* Zn4Hg3CdTe8 (#156): PET-OMat-S+D3(BJ) (machine-learned potential) (remark: without LO-TO splitting) top optical phonon 187 cm⁻¹
* In4GaP4As (Imm2), on the lattice of In4GaP4Sb: r²SCAN (remark: without LO-TO splitting) top optical phonon 327 cm⁻¹
* PdPtTa2 (#65): r²SCAN (remark: without LO-TO splitting) top optical phonon 204 cm⁻¹
* AlBiS3 (#11): GGA-PBEsol (remark: without LO-TO splitting) top optical phonon 419 cm⁻¹
* CrRh3 (Pm-3m): rVV10 (remark: without LO-TO splitting) top optical phonon 224 cm⁻¹
* NiCoLa2O6 (#148): MACE-MPA-0 (machine-learned potential) (remark: without LO-TO splitting) top optical phonon 384 cm⁻¹
* CuNaSe (#63), pressurized to 2 GPa: r²SCAN (remark: without LO-TO splitting) top optical phonon 318 cm⁻¹
* Ga6La (#123): HSE (remark: without LO-TO splitting) top optical phonon 276 cm⁻¹
* NSe2 (#204): DFT-LDA (remark: without LO-TO splitting) top optical phonon 982 cm⁻¹
* AlIn3S6 (#8), pressurized to 6 GPa: rVV10 (remark: without LO-TO splitting) top optical phonon 530 cm⁻¹
* Zn3CdSeTe3 (#160), pressurized to 8 GPa: r²SCAN (remark: without LO-TO splitting) top optical phonon 255 cm⁻¹
* Al2Ag2MgBa (#164): PET-MAD-S 1.6 (machine-learned potential) (remark: without LO-TO splitting) top optical phonon 272 cm⁻¹
* Hf3ZrC2S2 (P3m1): GGA-PBEsol (remark: without LO-TO splitting) top optical phonon 609 cm⁻¹
* Pt5Mn (#65): PET-OMat-S (machine-learned potential) (remark: without LO-TO splitting) top optical phonon 198 cm⁻¹
* B2 nickel monoaluminide (#221), +1.5% shear deformation between [110] and [001]: GGA-PBEsol (remark: without LO-TO splitting) top optical phonon 314 cm⁻¹
* GaAuPd4P (#123): GGA-PBEsol (remark: without LO-TO splitting) top optical phonon 339 cm⁻¹
* L12 AgPt3 (#221): r²SCAN (remark: without LO-TO splitting) top optical phonon 198 cm⁻¹
* hcp iron, +1.5% isotropic strain within the (11-20) plane: PET-OMat-S (machine-learned potential) (remark: without LO-TO splitting) top optical phonon 243 cm⁻¹
* AlAcSrO4 (#107): r²SCAN (remark: without LO-TO splitting) top optical phonon 614 cm⁻¹
* AgAl4LaS8 (#160): GGA-PBEsol (remark: without LO-TO splitting) top optical phonon 461 cm⁻¹
* C54 titanium digermanide (#70), -1% isotropic strain within the (100) plane: r²SCAN (remark: without LO-TO splitting) top optical phonon 329 cm⁻¹
* Mg2C (Fm-3m), +1.5% biaxial strain in the (110) plane: GGA-PBEsol (remark: without LO-TO splitting) top optical phonon 408 cm⁻¹
* AlGaIn3N5 (#160): GGA-PBEsol (remark: without LO-TO splitting) top optical phonon 759 cm⁻¹
* CaMgO2 (calcium magnesium oxide) (#59), +2.4% isotropic strain within the (001) plane: r²SCAN (remark: without LO-TO splitting) top optical phonon 533 cm⁻¹